Computed values

With DFT-PBEsol, we obtain for a (100)-oriented MoW$_{3}$ surface [I4/mmm] (4.5 Å thin film) a surface energy σ of 3.31 J/m².
With DFT-PBEsol, we obtain for a (100)-oriented InAuPd$_{4}$ surface [C2/m] (4.2 Å thin film) an electronic density of states near the Fermi level (within about 0.2 eV) of 0.810 states/eV per atom.
With DFT-PBEsol, we obtain for Ti3Mo2Zn [P4/mmm] (remark: without LO-TO splitting) a highest-frequency Γ mode without LO–TO splitting of 286 cm-1.
With HISS, we obtain for an atomically thin sheet of AlCuTe$_{2}$ [Pm] (3-layer) an ionization energy of 5.19 eV.